Computed values

Q: What does transition-state theory on r²SCAN+rVV10 give for a single Mo adatom on Ta(110) with Pt in a quarter of its top layer (remark: not checked against measurements; the added element's arrangement is assumed; the prefactor is assumed, and may be tenfold off)?
A: The site-exchange rate per path with a top-layer atom, 25 °C is 6.4e-10 s⁻¹, the site-exchange rate per path with a top-layer atom, 100 °C is 1.7e-05 s⁻¹, the site-exchange rate per path with a top-layer atom, 250 °C is 1.9 s⁻¹ and the site-exchange rate per path with a top-layer atom, 400 °C is 1200 s⁻¹.

Q: What does transition-state theory on PBEsol with r²SCAN+rVV10's prefactor give for one Co adatom on strained Cu(100) (εxx = εyy = +1.5%) (remark: not checked against measurements; the prefactor is assumed, and may be tenfold off)?
A: The site-exchange rate per path with a top-layer atom, 25 °C is 59 s⁻¹, the site-exchange rate per path with a top-layer atom, 100 °C is 8700 s⁻¹, the site-exchange rate per path with a top-layer atom, 250 °C is 2.6e+06 s⁻¹ and the site-exchange rate per path with a top-layer atom, 400 °C is 6.2e+07 s⁻¹.

Task: estimate the transition-state theory on PBEsol with r²SCAN+rVV10's prefactor result for a single W adatom on Ag_1ML/W(110) (pseudomorphic) (remark: not checked against measurements; the clean slab's structure differs between functionals; the added element's arrangement is assumed; the prefactor is assumed, and may be tenfold off).
Answer: site-exchange rate per path with a top-layer atom, 25 °C 0.83 s⁻¹, site-exchange rate per path with a top-layer atom, 100 °C 250 s⁻¹, site-exchange rate per path with a top-layer atom, 250 °C 160000 s⁻¹ and site-exchange rate per path with a top-layer atom, 400 °C 5.9e+06 s⁻¹

Q: What does transition-state theory on r²SCAN+rVV10 give for a single Ru adatom on Mo(110) with Si in a quarter of its top layer (remark: not checked against measurements; the added element's arrangement is assumed; the prefactor is assumed, and may be tenfold off)?
A: The site-exchange rate per path with a top-layer atom, 25 °C is 0.019 s⁻¹, the site-exchange rate per path with a top-layer atom, 100 °C is 14 s⁻¹, the site-exchange rate per path with a top-layer atom, 250 °C is 25000 s⁻¹ and the site-exchange rate per path with a top-layer atom, 400 °C is 1.6e+06 s⁻¹.

Q: What does transition-state theory on RPBE with r²SCAN+rVV10's prefactor give for a single Mo adatom on Al(110) (remark: the same calculation in r2SCAN+rVV10 missed its lab check on barriers; the adatom is metastable, as it's lower once it enters or rearranges the surface; the prefactor is assumed, and may be tenfold off)?
A: The site-exchange rate per path with a top-layer atom, 25 °C is 4e+10 s⁻¹ and the site-exchange rate per path with a top-layer atom, 100 °C is 1e+11 s⁻¹.

Q: What does transition-state theory on r²SCAN+rVV10 with PBEsol's prefactor give for the Mo monomer on a monolayer of Co strained pseudomorphically to Rh(111) (remark: not checked against measurements; a lower route may have been missed; the adatom is metastable, as it's lower once it enters or rearranges the surface; it's partly embedded in the top layer; the added element's arrangement is assumed; the prefactor is assumed, and may be tenfold off)?
A: The site-exchange rate per path with a top-layer atom, 25 °C is 19000 s⁻¹, the site-exchange rate per path with a top-layer atom, 100 °C is 880000 s⁻¹, the site-exchange rate per path with a top-layer atom, 250 °C is 6.8e+07 s⁻¹ and the site-exchange rate per path with a top-layer atom, 400 °C is 7.6e+08 s⁻¹.

Task: estimate the transition-state theory on RPBE result for the Mo monomer on Co(0001) with a quarter of the first-layer atoms replaced by Mg (remark: not checked against measurements; the adatom is metastable, as it's lower once it enters or rearranges the surface; a lower route may have been missed; the added element's arrangement is assumed; the prefactor is assumed, and may be tenfold off).
Answer: site-exchange rate per path with a top-layer atom, 25 °C 1.3e-10 s⁻¹, site-exchange rate per path with a top-layer atom, 100 °C 4.5e-06 s⁻¹, site-exchange rate per path with a top-layer atom, 250 °C 0.69 s⁻¹ and site-exchange rate per path with a top-layer atom, 400 °C 510 s⁻¹

Task: estimate the transition-state theory on RPBE with r²SCAN+rVV10's prefactor result for a single Ir adatom on Cu_1ML/Ir(111) (pseudomorphic) (remark: not checked against measurements; the added element's arrangement is assumed; the prefactor is assumed, and may be tenfold off).
Answer: site-exchange rate per path with a top-layer atom, 25 °C 1.2e+06 s⁻¹, site-exchange rate per path with a top-layer atom, 100 °C 2.2e+07 s⁻¹, site-exchange rate per path with a top-layer atom, 250 °C 6e+08 s⁻¹ and site-exchange rate per path with a top-layer atom, 400 °C 3.8e+09 s⁻¹